Computed values

MgVO3 in Cmcm, orthorhombic by r2SCAN+U (remark: the magnetic order is undecided) → maximum local magnetic moment 0.72 Bohr magnetons, magnetisation μ_0M 0.00 T, energy of the lowest non-ferromagnetic order relative to the ferromagnetic state 0.0 meV per magnetic atom